DFT results

We ran r2SCAN meta-GGA on the Mn-Ru-Pd compound Mn$_{2}$RuPd$_{9}$ in Cmmm, orthorhombic and found that its calculated density is 10.87 g/cc, its formation energy ΔE$_{cp}$ relative to the most competing phases is 57 meV/atom, its E$_{coh}$ per atom is 4.34 eV atom⁻¹ and its Fermi-level density of states is 0.65 per eV per atom.